Simulation summary

Fe<sub>4</sub>HfMnO<sub>8</sub> (#216) by DFT (r2SCAN) (remark: not the ground state; doubtful: it includes the strain energy of another functional's geometry) => mixing energy relative to Fe<sub>2</sub>HfO<sub>4</sub> and Fe<sub>2</sub>MnO<sub>4</sub> in the Fd-3m structure -50.72 meV atom⁻¹